First-principles data

r2SCAN+rVV10 on r2SCAN geometries run on HF-dosed α-cristobalite SiO₂(101) (3.7 nm⁻² HF on a surface with 4.9 nm⁻² F), recoil ejection of SiF2(OH) from the surface, surface-normal impulse toward the vacuum on all of SiF₂(OH), linked to the slab by 1 Si–O bond, its Si located 1.03 Å below the uppermost atom, 1.63 nm² cell at 0 K (remark: not checked against measurements) finished: energy cost of removing a neutral SiF₂(OH) group with both fragment and surface held rigid = 6.95 eV